Calculated properties

At the r²SCAN ΔSCF level, amorphous InGaZnO₄ quenched at 3 K/ps (pristine) (remark: such values missed their lab check; a learned potential made the glass) shows a change in the mean binding-energy difference O 1s less In 3d (relative to crystalline In2O3, highest of 8 quenched samples) of 0.20 eV, a scatter (1σ) of the change in the mean binding-energy difference O 1s less In 3d (over 8 quenched samples) of 0.06 eV, a change in the mean binding-energy difference O 1s less Zn 2p (relative to crystalline ZnO, mean over 8 quenched samples) of -0.33 eV, a change in the mean binding-energy difference O 1s less Zn 2p (relative to crystalline ZnO, lowest of 8 quenched samples) of -0.45 eV, a change in the mean binding-energy difference O 1s less Zn 2p (relative to crystalline ZnO, highest of 8 quenched samples) of -0.17 eV and a scatter (1σ) of the change in the mean binding-energy difference O 1s less Zn 2p (over 8 quenched samples) of 0.09 eV.